Calculated properties

With r2SCAN+rVV10, we obtain for RbAs4O6I [P6/mmm] an abs(CQ) for As of 182 MHz, a highest ν_NQR(As) of 91.1 MHz, a Vzz at the O nucleus of 10.3 ×10²¹ V/m², an EFG asymmetry (O) of 0.84, an abs(CQ) for O of 6.39 MHz and a highest ν_NQR(O) of 1.73 MHz.

Calculations on CsK₃ZnBi₂ intermetallic [No. 194] with r2SCAN+rVV10 yield an abs(CQ) for Zn of 42.6 MHz, a highest ν_NQR(Zn) of 12.8 MHz, a Vzz at the Bi nucleus of 28.7 ×10²¹ V/m², an EFG asymmetry (Bi) of 0.00, an abs(CQ) for Bi of 293 MHz and a highest ν_NQR(Bi) of 48.8 MHz.